## Cu9NiPt2 in Cmmm, orthorhombic
EAM (force field) results
remark: without LO-TO splitting
top optical phonon: 284 cm⁻¹

## AlIn4N2As3 in Cm, monoclinic
LDA results
energy of formation: -0.17 eV per atom

## β-Ta2N, +1.2% uniaxial strain along [1-100]
HSE12 results
calculated band gap: 0.00 eV
measured: unstrained Ta2N (hexagonal, P63/mmc): band gap = 0 eV (metallic, no gap)

## Ta2CaSb2O11 in Cm, monoclinic
PBEsol results
remark: doubtful
hole mass (harmonic mean over directions): 3.407 m_e

## Ni3W4 in P6/mmm, hexagonal
r2SCAN results
density of states within about 0.2 eV of the Fermi level: 1.112 states/eV per atom
shear modulus (Hill average): 61.80 GPa
Young's modulus (Hill average): 173.4 GPa
elastic constant C11: 383.4 GPa
elastic constant C12: 353.6 GPa
elastic constant C13: 149.2 GPa

## SrMgAg2In2 in P-3m1
PBEsol results
volume: 24.1 Å³ per atom

## AuPd2Pt in P4/mmm, tetragonal
LDA results
remark: without LO-TO splitting
top optical phonon: 212 cm⁻¹

## CoGeO2 in Cm, on the lattice of MnGeO2
rev-vdW-DF2 results
net moment: 0.00 μB per atom

## WSTe in P63mc, hexagonal
optB88-vdW results
shear modulus (Hill average): 34.41 GPa
Young's modulus (Hill average): 84.04 GPa
elastic constant C11: 177.1 GPa
elastic constant C12: 39.68 GPa
elastic constant C13: 12.04 GPa

## LuScSe2 in P-3m1
HSE06 results
calculated band gap: 0.00 eV

## γ-Sn2Bi2O7, +1% biaxial strain in the (110) plane
HSE06 results
calculated smallest direct gap: 4.194 eV
energy relative to the unstrained cell: 2.345 meV/atom
mean in-plane stress, positive in tension: 2.952 GPa

## W5Ti2 in C2/m, monoclinic
MACE-MPA-0 (machine-learned potential) results
lowest optical phonon at the zone centre (negative if imaginary): 110.8 cm⁻¹